Simulation summary

compound  symmetry  theory  volume per atom [Å^3/atom]
Co4Ga3Ge  P4/mmm  r²SCAN  11.7
Y₄ScCu₅  P4/mmm, tetragonal  r²SCAN  20.0
Rb₄CoSi₂O₇  P1̄, triclinic  r2SCAN+U  18.7
Rb₂PrGdO₄  P3̄m1, trigonal  r²SCAN  18.5
TlInO₃  R3̄, rhombohedral  r²SCAN  13.6
CaMnGe₂O₇  C2, monoclinic  r2SCAN+U  11.8
ScAsSe  I4/mmm, tetragonal  r²SCAN  19.7
RbLaTeSe  R3m  r2SCAN+rVV10  36.9